## LiSr2Cu3Se4 (lithium strontium copper selenide) (P2_1/m, No. 11), anion: Se
r2SCAN+rVV10 results
energy of hydrolysis to H2Se: 0.02 eV per H₂O